amorphous SiO2 with 4.1 OH per nm², reaction [C2H3O2]* + Ru(acac)2(CO)2 → [C2H3O2]Ru(acac)2(CO)* + CO (Ru(acac)2(CO)2 = bis(acetylacetonato)dicarbonylruthenium) at a full inhibitor layer of acetic acid (bound by AcOH + OH* → C2H3O2* + H2O; 3.4 per nm²), 1.45 nm² cell | optB88-vdW//r2SCAN+rVV10 (remark: not checked against measurements; one patch of a glass that a learned potential made; the slab has a lower form) | ΔE_rxn (separated reactants → adsorbed products) 0.17 eV
indium zinc oxide (amorphous, 1 In per 5 Zn), Zn atom (neighbours O at 1.91, 1.95 and 2.02 Å; nearest metal Zn at 2.66 Å; 2.32 Å from the defect) at an O vacancy (charge +1; the missing O was bonded to 1 In and 3 Zn; nearest metals Zn at 1.3 Å, Zn at 1.7 Å, Zn at 2.3 Å, In at 2.6 Å and Zn at 3.3 Å) | r2SCAN meta-GGA (remark: not checked against measurements; a learned potential made the glass; it may ionize in a larger cell; the isotropic part lacks core polarization; this form is never the stable one in HSE06) | A_iso(⁶⁷Zn) 11.4 MHz | principal ⁶⁷Zn HFCC (smallest in magnitude) 9.7 MHz | principal value of A(⁶⁷Zn) with the second-largest magnitude 11.2 MHz | ⁶⁷Zn hyperfine coupling Azz (largest-magnitude principal value) 13.2 MHz
Ir(111), with a quarter layer of O in fcc hollows (2×2), N atom (bonded to N and C) of intact adsorbed benzotriazole, coverage 0.98 per nm² | r2SCAN ΔSCF on r2SCAN+rVV10 geometries (remark: not checked against measurements) | core-level N 1s binding-energy shift (relative to N bonded to N and C in gaseous benzotriazole, after adding the adsorbate-free surface's work function) -0.73 eV | initial-state part of the N 1s shift (relative to N bonded to N and C in gaseous benzotriazole, after adding the adsorbate-free surface's work function) 1.86 eV | final-state (screening) part of the N 1s shift (relative to N bonded to N and C in gaseous benzotriazole, after adding the adsorbate-free surface's work function) -2.59 eV
gallium nitride (GaN), manganese-on-gallium substitution (Mn_{Ga}), charge 0, spin 2, about C3v symmetry, nucleus: Ga with 4 N at 1.94 to 1.95 Å, 4.5 Å from the atom with the most spin, mean of 3 alike | PBEsol on HSE06 geometries | ⁶⁹Ga quadrupole coupling constant 1.52 MHz | spin density integrated over the atom's Voronoi cell 0.000 electrons
PH3 adsorbed on bare cubic TaN(100), distorted, coverage 0.65 per nm², intact | r2SCAN+rVV10 (remark: the thin slab distorts; the surface is metastable, as it has a lower form) | deformation energy of the substrate 0.16 eV | adsorbate contribution to the deformation energy 0.06 eV | adsorbate-slab interaction energy, excluding deformation energies -1.22 eV | nonlocal vdW term of the adsorption energy -0.24 eV | ΔE_ZPE on adsorption 0.07 eV | highest harmonic wavenumber of the adsorbate 2415 cm^-1
amorphous Si28B24N54C8H10 cell representing SiBCN with 8 at.% H, one CH4 molecule, bottleneck of one supercell, Si4B3N7 ring, centered 1.54 Å from the nearest atom of the pristine host, shortest guest–host distance 1.56 Å for H···B | r2SCAN on r2SCAN+rVV10 geometries (remark: not checked against measurements; the glass is a bond-switching model; for the intact gas, which may also react with the glass) | permeation activation energy EP (maximum along the most favorable pathway through the glass, measured from the free gas) 5.23 eV
cleavage of the PH–O bond in gas-phase P(O)H | ωB97M-V//ωB97X-D3(BJ) (remark: not checked against measurements) | BDE(0 K) 5.94 eV
amorphous Ga2O3, Ga atom (with a share of the trapped electrons; neighbours O at 1.87, 1.90 and 1.94 Å; nearest metal Ga at 2.39 Å; 4.55 Å from the defect) at interstitial H (charge -1; as a hydroxyl; nearest metals Ga at 2.5 Å, Ga at 2.5 Å, Ga at 2.8 Å, Ga at 3.0 Å and Ga at 3.0 Å) | r2SCAN meta-GGA (remark: a learned potential made the glass; metals trap two of the electrons, and in HSE06 such forms are almost never as stable as charge +1; includes a lasting rearrangement of the glass) | sphere-projected s population difference for the same atom (defective minus defect-free) 0.10
amorphous HfO2 and amorphous SiO2 between TiN(001) electrodes with 1.7 more O per nm², Al on N's site (2.3 Å into the amorphous HfO2 from the electrode's outer plane; nearest its centre are Al at 0.0 Å, O at 1.9 Å and O at 1.9 Å) in a stack | PBEsol on r2SCAN geometries (remark: atoms' shifts narrowly missed their lab check; one small model of the interface; includes a wider rearrangement of the stack; atoms move off their sites) | defect-induced initial-state N 1s CLS of a single atom at 3.7 Å from the centre of the defect 0.15 eV | defect-induced initial-state O 1s CLS of a single atom at 3.7 Å from the centre of the defect -0.02 eV
InGaZnO4 (P2/m), F on O's site next to interstitial F, Ga and Zn ordered in rows, charge +1, spin 1/2, on the O site with 2 Ga and 2 Zn at a mean 1.99 Å, about C1 symmetry, nucleus: O with 1 Ga at 1.81 Å and 2 Zn at 2.11 to 2.13 Å, with the most spin | HSE06 hybrid DFT | local p-channel spin population (PAW-sphere projection) 0.421 electrons
amorphous SiC:H with a hydrogen content of 42 at.% (simulation cell Si40C44H60), reaction Si-Si + H2 → Si-H + H-Si of one molecule with one Si-Si bond, at one 2.4 Å bond picked for a low transition state, with the attacked Si bonded to 3 C and 1 Si, and the leaving Si to 3 C and 1 Si at angles of 96°, 101° and 118° to the bond, at the transition state | r2SCAN+rVV10 (remark: the glass is a bond-switching model; other bonds change too; the highest of 2 saddles) | imaginary-mode wavenumber with the rest of the host held rigid 1004 cm^-1 | distance of the leaving Si from the Si under attack 2.79 angstrom | interatomic distance from the attacked Si center to the attacking H of the reacting molecule 1.77 angstrom | internuclear distance r between the attacking and transferred H atoms of the molecule 1.22 angstrom | distance of the transferred hydrogen atom from the leaving silicon atom 2.30 angstrom
scission of surface-bound CH2CHCHCHCHCHCC into surface-bound CHCHCHCC and CH2CHCH on Cu(111) | rev-vdW-DF2 (remark: not checked against measurements) | reaction energy for separately adsorbed reactants and products 1.40 eV
the aqueous equilibrium [TaO(OH)3(H2O)2] + C6H6O2 ⇌ [Ta(C6H4O2)(OH)3(H2O)] + 2 H2O, ligand, in any protonation state: catecholate | r2SCAN-D4/SMD//B3LYP-D4 with 12 explicit outer waters (remark: not checked against measurements, and ωB97M-V/SMD's mean absolute error on binding constants is 1.8 log units) | log10(Keq) at T = 25 °C 6.7
gas-phase ion-pair formation e⁻ + In(dmp) → In⁻ + dmp⁺ (rearranged) + e⁻, dmp: 3-dimethylaminopropyl | r2SCAN-D4//ωB97X-D3(BJ) (remark: not checked against measurements; an atom's spin-orbit lowering may be too small) | minimum energy thermochemically required for the reaction at 0 K 6.99 eV
amorphous mixed oxide of indium, gallium and zinc in the atomic proportions 3:1:2, In atom (bonded to 6 O at 2.14 to 2.29 Å), melt-quench model no. 4, without defects | r2SCAN with semicore states (remark: such values missed their lab check, which had only other elements; a learned potential made the glass) | quadrupole coupling constant C_Q of ¹¹⁵In 187 MHz
isolated system of one neutral argon atom and one neutral nickel atom, lowest-lying state found, unrestricted orbitals | scalar-relativistic r2SCAN (remark: spin-contaminated, so the true ground state's may differ) | net number of unpaired electrons at 1.8 Å 0.00